According to r2SCAN-L, orthorhombic Ba2GeMg6Si2 (Imm2, #44) (remark: doubtful: it includes the strain energy of another functional's geometry) has an E_form of -0.31 eV atom⁻¹.
At the MACE-MPA-0 (machine-learned potential) level, ZnBi2O4 (C2/m) shows an E_form of -1.28 eV atom⁻¹.
According to HSE06 hybrid DFT, tetragonal GaMgPt (I4mm, #107) (remark: doubtful: it includes the strain energy of another functional's geometry) has an E_form of -0.73 eV atom⁻¹.
According to SCAN, triclinic GaIn3O12Y4 (P-1, #2) (remark: doubtful: it includes the strain energy of another functional's geometry) has an E_form of -2.92 eV atom⁻¹.
According to AM05, monoclinic ordered Hg0.6Zn0.4Te (Cm, #8) has an E_form of -0.23 eV atom⁻¹.
According to BEEF-vdW, monoclinic HfS4Se4Ti2Zr (C2/m, #12) (remark: doubtful: it includes the strain energy of another functional's geometry) has an E_form of -1.28 eV atom⁻¹.
According to SevenNet-l3i5 (machine-learned potential), trigonal C4Nb2SiTa (P3m1, #156) (P3m1 ordered phase, 10% dissimilar pairs) has an E_form of 0.03 eV atom⁻¹.
According to SOGGA11, tetragonal Al5MgMn2 (I4/mmm, #139) (remark: doubtful: it includes the strain energy of another functional's geometry) has an E_form of -0.11 eV atom⁻¹.
At the MS1 level, HfSn2Te6 (C2/m) (remark: doubtful: it includes the strain energy of another functional's geometry) shows an E_form of -0.30 eV atom⁻¹.
According to DFT (PBEsol), CdHg3BeTe5 (R3m) has an E_form of -0.17 eV atom⁻¹.
According to r2SCAN-L, trigonal KP2TlZn2 (P-3m1, #164) has an E_form of -0.36 eV atom⁻¹.
According to HSE06 hybrid DFT, monoclinic As5Ce (P21/m, #11) (remark: doubtful: it includes the strain energy of another functional's geometry) has an E_form of -0.63 eV atom⁻¹.
At the SevenNet-0 (machine-learned potential) level, triclinic Au2BaO3SeSn (P1, #1) shows an E_form of -1.10 eV atom⁻¹.
At the r2SCAN meta-GGA level, tetragonal NiPdSn2Sr (P4/nmm, #129) shows an E_form of -0.58 eV atom⁻¹.
According to LAK, orthorhombic Fe3PtZr8 (C222, #21) (remark: doubtful: it includes the strain energy of another functional's geometry) has an E_form of -0.01 eV atom⁻¹.
According to r2SCAN meta-GGA, rhombohedral BaFeNiO8P2 (R3, #146) has an E_form of -2.39 eV atom⁻¹.
At the DFT (PBEsol) level, rhombohedral Br2Cl2CsY (R3m, #160) shows an E_form of -2.10 eV atom⁻¹.
According to r2SCAN+D3(BJ), NaScO2 (R-3m) has an E_form of -2.87 eV atom⁻¹.
According to rev-vdW-DF2, trigonal Hf3S5TaTe3 (P3m1, #156) has an E_form of -1.22 eV atom⁻¹.
At the MS-PBEl level, tetragonal Ba2O7Sn2Sr (I4/mmm, #139) (remark: doubtful: it includes the strain energy of another functional's geometry) shows an E_form of -2.27 eV atom⁻¹.
According to WC, LiCoSe2 (R-3m) has an E_form of -0.63 eV atom⁻¹.
According to DFT (PBEsol), tetragonal InMg5Ni (P4/mmm, #123) has an E_form of -0.08 eV atom⁻¹.
At the SevenNet-0 (machine-learned potential) level, monoclinic NbS2Se2W (Pm, #6) (remark: doubtful: it includes the strain energy of another functional's geometry) shows an E_form of -0.80 eV atom⁻¹.
According to r2SCAN meta-GGA, trigonal Al3Co4Ti2 (P-3m1, #164) has an E_form of -0.52 eV atom⁻¹.
At the PET-MAD-S 1.6 (machine-learned potential) level, cubic F6WY (Fm-3m, #225) shows an E_form of -3.08 eV atom⁻¹.
At the RPA@r2SCAN level, tetragonal Al4Ni3Ru (P4/mmm, #123) shows an E_form of -0.65 eV atom⁻¹.
According to r2SCAN meta-GGA, triclinic Al2Li4S5Se3Tl2 (P1, #1) (remark: doubtful: it includes the strain energy of another functional's geometry) has an E_form of -1.09 eV atom⁻¹.
At the PET-OMat-S (machine-learned potential) level, rhombohedral Hg2Mg2S5Zn (R3m, #160) shows an E_form of -0.76 eV atom⁻¹.
At the BEEF-vdW level, SnMo3Se2Te6 (P3m1) shows an E_form of -0.20 eV atom⁻¹.
At the r2SCAN meta-GGA level, tetragonal Au4Ba2GaZn3 (P-4m2, #115) shows an E_form of -0.57 eV atom⁻¹.
According to DFT-LDA, Ru2PtAgAl6 (Amm2) (remark: doubtful: it includes the strain energy of another functional's geometry) has an E_form of -0.60 eV atom⁻¹.
According to r2SCAN+D3(BJ), monoclinic C2H4O2SSe (Pc, #7) has an E_form of -0.35 eV atom⁻¹.